Simulation summary

Ta2O5 (C2/m, no. 12), at 9 GPa
functional: PBEsol
softest optical mode frequency at q = 0 (negative if unstable): -138.4 cm^-1
relative permittivity εr (electronic contribution, averaged over directions): 5.415
zero-frequency electronic refractive index (directional average): 2.327
measured: Ta2O5 (phase not stated) at ambient pressure: electronic permittivity = 4.84 (from refractive index squared), refractive index = 2.28 (at 400 nm)